DFT results

1. rhombohedral Bi2Sb2Se3Te3 (space group R3m): LDA formation energy -0.2 eV per atom
2. tetragonal PbGeO2 (space group P4/nmm): r2SCAN (remark: doubtful: it includes the strain energy of another functional's geometry) formation energy -1.1 eV per atom
3. orthorhombic tantalum niobium phosphide (TaNbP2) (space group Imm2), Imm2 order with 17% unlike pairs: PET-OMat-S+D3(BJ) (machine-learned potential) formation energy -1.0 eV per atom
4. cubic cesium rubidium zirconium iodide (CsRbZrI6) (space group F-43m): PBE formation energy -1.4 eV per atom